DFT results

crystal, case, method, remark, result
bare Ir(111) surface, "C atom (in CH3; bonded to 3 H, and to 2 Ir of the surface; one of 2 alike) of reacted SiMe3(NHSiMe3) (split into C4H13NSi2 (on Ir) and 2 × CH3 (on Ir)), at a coverage of 0.98/nm²", r²SCAN ΔSCF on r²SCAN+rVV10 geometries, not checked against measurements; other products may be lower, "core-level C 1s binding-energy shift (relative to C bonded to 3 H and Si in gaseous SiMe3(NHSiMe3), after adding the adsorbate-free surface's work function) 0.51 eV; initial-state part of the C 1s shift (relative to C bonded to 3 H and Si in gaseous SiMe3(NHSiMe3), after adding the adsorbate-free surface's work function) 3.83 eV; final-state (screening) part of the C 1s shift (relative to C bonded to 3 H and Si in gaseous SiMe3(NHSiMe3), after adding the adsorbate-free surface's work function) -3.32 eV"
bare Mo(110), "C atom (bonded to H and 2 C, and to Mo of the surface) of intact adsorbed (benzene)(1,3-cyclohexadiene)ruthenium, coverage 0.89 per nm²", RPBE ΔSCF on r²SCAN+rVV10 geometries, "not checked against measurements; partly dissociated, with a bond stretched by over 18%", "core-level C 1s binding-energy shift (relative to C bonded to H, 2 C and Ru in gaseous Ru(C6H6)(chd), 1.42, 1.42 and 2.21 Å from its heavy neighbours, after adding the adsorbate-free surface's work function) -2.16 eV"